Calculated properties

Calculations on the reaction N2H4* → 2 NH2* on Ru(10-15) precovered with 1.8 acac per nm² (1.69 nm² cell, acac: acetylacetonate) with rev-vdW-DF2 (remark: this method missed its lab check on clean surfaces' barriers; the clean surface's cell may differ in width) yield a TS energy shift, covered minus clean surface, gas-referenced of -0.39 eV.